tetragonal BaCo₂Si₂ in I4/mmm, No. 139 by r2SCAN meta-GGA -> elastic constant (C11) 173 GPa, elastic constant (C12) 53.0 GPa, elastic constant (C13) 50.6 GPa, elastic constant (C33) 87.2 GPa, elastic constant (C44) 57.7 GPa, elastic constant (C66) 72.5 GPa
Pt3Cu in Cmmm by r2SCAN meta-GGA -> states at the Fermi level 0.73 per eV per atom
tetragonal MnFe₂Pt₉ in P4/mmm, No. 123 by r2SCAN meta-GGA (remark: metallic, and in good metals electrons carry most of the heat) -> bulk over shear modulus 2.59, longitudinal sound speed 4.50 km/s, transverse sound speed 2.27 km/s, mean sound speed 2.55 km/s, Debye temperature 309 K, minimum lattice thermal conductivity 0.84 W/(m K)
triclinic CoV₃(PO₄)₆ in P1, No. 1 by r2SCAN+U -> elastic constant (C24) -7.2 GPa, elastic constant (C25) -3.4 GPa, elastic constant (C26) 0.7 GPa, elastic constant (C34) 0.9 GPa, elastic constant (C35) -1.0 GPa, elastic constant (C36) -0.6 GPa